At the Stillinger-Weber (force field) level, HgZn3S4 [Pm] (+2% biaxial strain in the (010) plane) shows a lowest Γ-point phonon frequency excluding acoustic modes (imaginary reported as negative) of 67.71 cm^-1.
According to EAM (force field), W5Ta [Cmmm] has a lowest Γ-point phonon frequency excluding acoustic modes (imaginary reported as negative) of 58.75 cm^-1.
At the MACE-MPA-0 (machine-learned potential) level, BGaAlP₃ [Imm2] shows a lowest Γ-point phonon frequency excluding acoustic modes (imaginary reported as negative) of 100.7 cm^-1.
According to PET-OMat-S (machine-learned potential), AuCu3-type ScIn3 [Pm-3m] (-3.6% uniaxial strain along [111], other dimensions held) has a lowest Γ-point phonon frequency excluding acoustic modes (imaginary reported as negative) of 88.89 cm^-1.